DFT results

formula; symmetry; theory; result
triclinic Sn₃Ga₃AuCu₂Zr₃; P-1; MACE-MPA-0 (machine-learned potential); "shear modulus (Hill average) 43.35 GPa; Young's modulus (Hill average) 114.2 GPa; highest zone-centre vibration of the computed cell 205.3 cm⁻¹; energy of mixing from ZrAuGaSn and ZrCuGaSn in the Pmmm structure 7.346 meV/atom; Poisson's ratio (Hill average) 0.317; longitudinal speed of sound in a polycrystal 4.328 km/s"
tetragonal SnTiTe₄; I-4; PET-OMAD-S (machine-learned potential); "shear modulus (Hill average) 6.77 GPa; Young's modulus (Hill average) 17.85 GPa; elastic constant C11 18.93 GPa; elastic constant C12 13.03 GPa; elastic constant C13 14.55 GPa; elastic constant C33 28.26 GPa"